Na2Mg2SbAs (Pmma), Ge substituting for Sb, 1 in 4; DFT-PBEsol; unit-cell edge length a 6.300 angstrom; lattice parameter b 6.271 angstrom; c 7.419 angstrom; average distance from the impurity site to the 9 nearest atoms 3.003 angstrom; ΔV/V (per-atom volumes) -1.807 %
YInAl6O12 (P1); MACE-MPA-0 (machine-learned potential); shear sound speed (polycrystalline) 4.080 km/s; elastic Debye temperature θD 608.6 K
chalcopyrite CuGaS2 (I-42d), (110) surface, 7.6 Å film; DFT-PBE; CBM depth below vacuum 4.09 eV
Ga2AlN2Sb (Cm); DFT (LDA); density of states N(E) averaged over approximately EF ± 0.4 eV 0.160 states/eV per atom
Hf5MnAs4 (C2/m); SevenNet-l3i5 (machine-learned potential); bulk modulus B0 126 GPa
Ni2AuInBi (P3m1); DFT-PBEsol; unit-cell edge length a 4.361 angstrom; c 5.389 angstrom
silica (P2_13), neutral V_Si (site 1 of 2), supercell size: 24 atoms; PBE+D3(BJ); net spin magnetisation per cell 4 μ_B; largest local magnetic moment (spin contribution) 0.834 μ_B
WSeTe (P-6m2); DFT-HSE06; calculated widest gap in the density of states around EF 0.903 eV; calculated energy separation between the highest filled and lowest empty states 0.903 eV